First-principles data

Compound & Symmetry & Theory & Remark & Result \\
\hline
orthorhombic Bi$_{2}$S$_{2}$BrCl & Pmm2 & HSE06 & - & calculated electronic band gap 2.13 eV \\
tetragonal ZrCuGa$_{5}$ & P4/mmm & r2SCAN & - & energy width ΔE of the hyperbolic window 0.00 eV; mean interband ε″ (800–2500 nm) 49 \\
cubic VRuRhGa & F$\bar{4}$3m & r2SCAN & - & magnetisation μ$_{0M}$ 0.22 T; DOS spin polarization at E$_{F}$ 94 % \\
Sc8P3NS4 & R-3m & r2SCAN & - & C11 213 GPa; C12 55.1 GPa; C13 64.8 GPa; C33 191 GPa; C44 87.7 GPa; C14 -17.2 GPa \\
cubic Rb$_{2}$YPuO$_{6}$ & Fm$\bar{3}$m & r²SCAN+U & - & Pu–O nearest-neighbor distance 2.01 Å; Y–O nearest-neighbor distance 2.27 Å; Rb–O nearest-neighbor distance 3.03 Å \\
orthorhombic YbAlB$_{4}$ & Cmmm & r2SCAN & - & bare intraband plasma frequency ħω_p 3.34 eV; minimum Drude plasma frequency over polarization directions 2.26 eV; lowest plasmon frequency 19.82 eV; solar absorptance α$_{s}$ (opaque) 48 %; visible light transmission (VLT) through a 10 nm film 40 %; energy width ΔE of the hyperbolic window 0.00 eV \\
orthorhombic Tl$_{2}$YNpO$_{8}$ & Cmmm & r2SCAN & - & atomic volume 14.9 Å3/atom \\
tetragonal Sc$_{2}$IrZn & P4/mmm & r2SCAN & - & avg. Bader vol. (Sc) 10.7 Å^3; avg. Bader vol. (Ir) 26.1 Å^3; avg. Bader vol. (Zn) 22.4 Å^3 \\
tetragonal TmBi$_{2}$O$_{4}$I & P4/mmm & HSE06 & 4f levels left out & calculated smallest valence-to-conduction band separation at the same k-point 2.74 eV \\
La3CTe & Pnma & r²SCAN+rVV10 & - & shear modulus of elasticity 30.5 GPa; Young's modulus 76.9 GPa; Poisson ratio (ν) 0.26; crystal density 6.67 g cm⁻³; bulk modulus under hydrostatic loading 53.3 GPa; universal elastic anisotropy index 0.39 \\
tetragonal BaZn$_{2}$Hf$_{2}$O$_{7}$ & I4/mmm & r²SCAN + SOC & - & VB spin splitting 0.00 meV; linear spin-splitting coefficient for holes 0.00 eV Å; conduction-band spin splitting 0.00 meV; SOC-induced spin-splitting parameter α (conduction band) 0.00 eV Å \\
orthorhombic BaSrMgSb$_{2}$ & Cmc2$_{1}$ & r²SCAN+rVV10 & - & formation energy -1.17 eV/atom \\
cubic FeSn$_{3}$Te & Pm$\bar{3}$m & r²SCAN+rVV10 & - & D(E$_{F}$) with spin-orbit interaction 0.008 per eV per atom \\
SrAl2SnSi & P3m1 & r2SCAN & - & number of electrons in occupied 3p states per Si atom 3.5; E$_{F}$-referenced center of mass of the occupied Si 3p partial DOS -2.89 eV \\
rhombohedral Cu$_{3}$Sn$_{4}$ & R$\bar{3}$m & r2SCAN & - & real part of the dielectric constant at a wavelength of 633 nm -26; imaginary part of the dielectric function at 633 nm 26 \\
hexagonal PrPdSb & P6$_{3}$/mmc & r2SCAN & - & ω$_{p}$ 1.75 eV; Fermi-surface rms average of v$_{F}$ 2.71 ×10⁵ m/s; product of electrical resistivity ρ and carrier mean free path λ 64.2 ×10⁻¹⁶ Ω m²; minimum plasma frequency 1.17 eV; largest principal value of ω$_{p}$ 1.98 eV; product of resistivity and electron mean free path along the most favourable axis 53.0 ×10⁻¹⁶ Ω m² \\